DFT-r2SCAN gives Ba2CdB6O12 in R-3 (300 K) a phonon thermal conductivity for a grain size of 100 nm of 2.0 W/m·K and an anharmonic linewidth/frequency (heat-capacity-weighted, %) of 2.6.